Ta2VMo (Fm-3m) | MACE-MPA-0 (machine-learned potential) (remark: without LO-TO splitting) | top optical phonon: 203 cm-1
monoclinic ordered Sc₃Al₀.₅Ga₀.₅Si₂ (C2/m), -0.8% biaxial strain in the (001) plane | r²SCAN | longest distance from Al to its first shell of neighbours: 2.805 Å | strain normal to the (001) plane: 0.202 %
hexagonal MgCN₂ (magnesium cyanamide) (P6₃/mmc), -3.6% uniaxial strain along [1-100] | HSE | calculated band gap: 4.79 eV
tetragonal CuLa₂LiO₂S₂ (P4̄m2), +0.8% biaxial strain in the (100) plane | PBEsol+D3 | calculated smallest direct gap: 2.080 eV
corundum-type V2O3 (R-3c), -3.6% biaxial strain in the (10-10) plane, other dimensions held | GGA-PBEsol (remark: doubtful) | energy relative to the unstrained cell: 49.37 meV/atom | mean in-plane stress, positive in tension: -24.90 GPa
monoclinic SnCd₂K₂Te₄ (C2/m) | GGA-PBEsol | volume: 33.8 Å³/atom
cubic ordered Sr₀.₅Ca₀.₅Au (Fm3̄m) | r²SCAN | energy of formation: -0.77 eV/atom
tetragonal Gd₂AsO₂ (I4/mmm) | HSE | lowest optical phonon at the zone centre (negative if imaginary): 66.77 cm⁻¹
tetragonal Ti₄C (I4₁/amd) | HSE | density of states within about 0.2 eV of the Fermi level: 0.722 states/eV per atom
rhombohedral RePbF₆ (R3̄) | MACE-MPA-0 (machine-learned potential) | shear modulus (Hill average): 9.17 GPa | Young's modulus (Hill average): 23.64 GPa | elastic constant C11: 31.75 GPa | elastic constant C12: 8.04 GPa | elastic constant C13: 15.36 GPa | elastic constant C33: 26.94 GPa
Ir4NiPd3Si4 (I-42m) | PET-OMat-S (machine-learned potential) | volume: 14.1 Å³/atom
rhombohedral Al₄CuCaGe₂ (R3̄m) | r²SCAN | energy of formation: -0.38 eV/atom